r²SCAN on r²SCAN+rVV10 geometries gives a surface N atom (bonded to 2 H and Si, and to Al of the adsorbate; donating an H bond to N; level with the adsorbate-free surface's top heavy atom) beside intact adsorbed AlEt3 on β-Si3N4(0001) with 6.0 NH2 and 6.0 NH per nm² (coverage 0.67 per nm²) a Bader charge of N (ground state) of -1.73 e and a Bader charge of N (with the core hole, counting its charge) of -1.51 e.